GaZn2AgO4 (#40) was studied in GGA-PBEsol (remark: doubtful: it relaxed to a cell whose proportions differ from the given one's by over 8%), where its reflectance R at λ = 589 nm equals 14.28 %, its refractive index at 589 nm equals 2.084, its k (589 nm) equals 0.462, its refractive index at 193 nm equals 2.067 and its k (193 nm) equals 0.716. Within GGA-PBEsol, InLi8 (#139) (same cell size and shape as Li8Ag) is found to have a reflectance R at λ = 589 nm of 80.78 %, a refractive index at 589 nm of 0.621, a k (589 nm) of 3.208, a refractive index at 193 nm of 0.439 and a k (193 nm) of 1.141. Within MS-PBEl, Ti4RuAu (P4/mmm) (+2.4% uniaxial strain along [001]) is found to have a reflectance R at λ = 589 nm of 58.88 %, a refractive index at 589 nm of 3.735, a k (589 nm) of 3.730, a refractive index at 193 nm of 1.134 and a k (193 nm) of 2.375. AuGeSb (#216) (+3% strain along [110], no Poisson relaxation) was studied in r2SCAN-L, where its reflectance R at λ = 589 nm equals 69.63 %, its refractive index at 589 nm equals 2.701, its k (589 nm) equals 4.678, its refractive index at 193 nm equals 0.648 and its k (193 nm) equals 2.118. Within GGA-PBEsol, NbZrCN (#51) (+1% equibiaxial strain in (001), other strain components zero) is found to have a reflectance R at λ = 589 nm of 35.95 %, a refractive index at 589 nm of 2.476, a k (589 nm) of 1.839, a refractive index at 193 nm of 2.104 and a k (193 nm) of 2.259. CaCr7O12 (Im-3) was studied in GGA-PBEsol, where its reflectance R at λ = 589 nm equals 27.41 %, its refractive index at 589 nm equals 2.986, its k (589 nm) equals 0.751, its refractive index at 193 nm equals 1.908 and its k (193 nm) equals 1.569. Pd3Ti (#59) was studied in GGA-PBEsol, where its reflectance R at λ = 589 nm equals 57.40 %, its refractive index at 589 nm equals 4.249, its refractive index at 193 nm equals 0.820 and its k (193 nm) equals 2.013. Within MVS, Ru2As3N (#6) is found to have a reflectance R at λ = 589 nm of 45.64 %, a refractive index at 589 nm of 4.636, a k (589 nm) of 1.533, a refractive index at 193 nm of 1.911 and a k (193 nm) of 2.591. ZnCd3S3Se (#123) was studied in r²SCAN, where its reflectance R at λ = 589 nm equals 27.92 %, its refractive index at 589 nm equals 3.240, its k (589 nm) equals 0.037, its refractive index at 193 nm equals 1.524 and its k (193 nm) equals 1.988. Within GGA-PBEsol, Al3Ga3N4As2 (#156) (same cell size and shape as Ga3Al3N4P2) (remark: doubtful) is found to have a reflectance R at λ = 589 nm of 16.46 %, a refractive index at 589 nm of 2.290 and a k (589 nm) of 0.376. Within WC, Cd3SbBr3 (Pm-3m) (-3.6% biaxial strain in the (111) plane) is found to have a reflectance R at λ = 589 nm of 28.67 %, a refractive index at 589 nm of 2.889, a k (589 nm) of 1.038, a refractive index at 193 nm of 1.427 and a k (193 nm) of 1.340. Within r²SCAN, MgW2O6 (P-31m) is found to have a reflectance R at λ = 589 nm of 8.925 %, a refractive index at 589 nm of 1.618, a k (589 nm) of 0.503, a refractive index at 193 nm of 1.641 and a k (193 nm) of 0.608. Within r²SCAN, ZnO2 (Pa-3) (+1% uniaxial strain along [110]) is found to have a reflectance R at λ = 589 nm of 11.10 %, a refractive index at 589 nm of 1.999, a k (589 nm) of 0.000, a refractive index at 193 nm of 2.419 and a k (193 nm) of 0.318. Zn3RhHf2 (#99) (same cell size and shape as Hf2RhAu3) was studied in r²SCAN, where its reflectance R at λ = 589 nm equals 52.27 %, its refractive index at 589 nm equals 3.424, its k (589 nm) equals 3.021, its refractive index at 193 nm equals 1.250 and its k (193 nm) equals 1.962. Within r²SCAN, Hf6Ga2Si (P4/mmm) is found to have a reflectance R at λ = 589 nm of 55.68 %, a refractive index at 589 nm of 3.861, a k (589 nm) of 3.349, a refractive index at 193 nm of 1.474 and a k (193 nm) of 2.263. Within r²SCAN, Sc2MnC2 (C2/m) (remark: doubtful: two programs disagree under PBEsol) is found to have a reflectance R at λ = 589 nm of 38.31 % and a k (589 nm) of 1.924. Ni4LaSi (#65) was studied in r²SCAN, where its reflectance R at λ = 589 nm equals 59.14 %, its refractive index at 589 nm equals 2.445, its k (589 nm) equals 3.474, its refractive index at 193 nm equals 1.476 and its k (193 nm) equals 1.855. Within GGA-PBEsol, RuNb2 (#139) is found to have a reflectance R at λ = 589 nm of 60.79 %, a refractive index at 589 nm of 4.217, a k (589 nm) of 3.975, a refractive index at 193 nm of 1.006 and a k (193 nm) of 2.844. Within GGA-PBEsol, Ti2Zr2O (P4/mmm) is found to have a reflectance R at λ = 589 nm of 61.65 %, a refractive index at 589 nm of 3.173, a k (589 nm) of 3.960, a refractive index at 193 nm of 1.064 and a k (193 nm) of 1.854. MoVTi2S8 (#25) was studied in r2SCAN+rVV10, where its reflectance R at λ = 589 nm equals 35.76 %, its refractive index at 589 nm equals 3.623, its refractive index at 193 nm equals 1.383 and its k (193 nm) equals 2.057. FeNiMn2O6 (R3) (on the lattice of FeNiTi2O6) was studied in r²SCAN, where its reflectance R at λ = 589 nm equals 32.66 %, its refractive index at 589 nm equals 3.365, its k (589 nm) equals 0.968, its refractive index at 193 nm equals 1.527 and its k (193 nm) equals 1.508. Within r²SCAN, GaTa6Si (#187) is found to have a reflectance R at λ = 589 nm of 57.13 %, a refractive index at 589 nm of 3.645, a refractive index at 193 nm of 1.858 and a k (193 nm) of 2.527. Within rev-vdW-DF2, TeO2Br2 (P4/mmm) is found to have a reflectance R at λ = 589 nm of 17.94 %, a refractive index at 589 nm of 1.876, a k (589 nm) of 0.934, a refractive index at 193 nm of 1.720 and a k (193 nm) of 0.794. Within r²SCAN, RbCuScF6 (P312) (on the lattice of RbCuAlF6) is found to have a reflectance R at λ = 589 nm of 4.229 %, a refractive index at 589 nm of 1.517, a k (589 nm) of 0.027, a refractive index at 193 nm of 1.514 and a k (193 nm) of 0.050.